First-principles data

We ran optB88-vdW on rev-vdW-DF2 geometries on an ordered monolayer of the phosphonic acid C12H27O3P (R-PO(OH)2 → RPO3H* + ½ H2, R = dodecyl) on unmodified palladium (111) (5.09 molecules per nm², 1 per cell) (remark: this kind of calculation missed its lab check; r2SCAN+rVV10's magnetism here may be an artefact; such changes were mostly too negative; noisy by about 0.05 eV) and found that its work function shift relative to the uncoated surface is -1.67 eV.

When an ordered monolayer of the alkyne C10H18 (R-C≡CH → RCC* + ½ H2, R = octyl) on unmodified tantalum (110) (3.72 molecules per nm², 2 per cell) is calculated with optB88-vdW on rev-vdW-DF2 geometries (remark: this kind of calculation missed its lab check; such changes were mostly too negative; noisy by about 0.05 eV), the work function shift relative to the uncoated surface is -0.97 eV.

When an ordered monolayer of the alkyne C10H18 (C-H* + R-C≡CH → C-CH=CHR*, R = octyl) on diamond(111), with one H on each top C atom (5.21 molecules per nm², 2 per cell) is calculated with optB88-vdW on rev-vdW-DF2 geometries (remark: this kind of calculation missed its lab check; such changes were mostly too negative), the Φ$_{coated}$ − Φ$_{uncoated}$ (step in E$_{vac}$ at zero band bending) is -0.38 eV.

We ran optB88-vdW on rev-vdW-DF2 geometries on an ordered monolayer of the carboxylic acid C7H5F9O2 (R-COOH → RCOO* + H*, R = 1H,1H,2H,2H-perfluorohexyl, H* on a surface anion) on clean wz-ZnO(10$\bar{1}$0) surface (2.98 molecules per nm², 1 per cell) (remark: this kind of calculation missed its lab check; such changes were mostly too negative) and found that its Φ$_{coated}$ − Φ$_{uncoated}$ (step in E$_{vac}$ at zero band bending) is 0.45 eV.

When an ordered monolayer of the sulfonic acid C6H6O3S (R-SO3H → RSO3* + ½ H2, R = phenyl) on pristine NiAl(110) (3.46 molecules per nm², 2 per cell) is calculated with rev-vdW-DF2 (remark: this kind of calculation missed its lab check; such changes were mostly too negative), the work function shift relative to the uncoated surface is -1.29 eV.

We ran rev-vdW-DF2 on an ordered monolayer of the phosphonic acid C10H6F17O3P (R-PO(OH)2 → RPO3H* + ½ H2, R = 1H,1H,2H,2H-perfluorodecyl) on bare WC(0001), ending in W (2.28 molecules per nm², 1 per cell) (remark: this kind of calculation missed its lab check; such changes were mostly too negative) and found that its work function shift relative to the uncoated surface is -1.69 eV.

When an ordered monolayer of the aminosilane C16H34F3NSi (O-H* + R-SiMe2(NMe2) → O-SiMe2R* + HNMe2, R = 12,12,12-trifluorododecyl) on 4H-SiC (0001) bearing a single OH on each uppermost Si atom (2.44 molecules per nm², 1 per cell) is calculated with BEEF-vdW on rev-vdW-DF2 geometries (remark: this kind of calculation missed its lab check; on the hexagonally stacked one of this polytype's two terraces; such changes were mostly too negative; the uncoated slab has two close forms, which differ in work function), the Φ$_{coated}$ − Φ$_{uncoated}$ (step in E$_{vac}$ at zero band bending) is 0.50 eV.

When an ordered monolayer of the amine C6H7N (R-NH2 → RNH2*, R = phenyl) on Ta-terminated (0001) face of θ-TaN (3.36 molecules per nm², 1 per cell) is calculated with BEEF-vdW on rev-vdW-DF2 geometries (remark: this kind of calculation missed its lab check; such changes were mostly too negative; a ring has leant over, and binds through its carbons), the work function shift relative to the uncoated surface is -2.46 eV.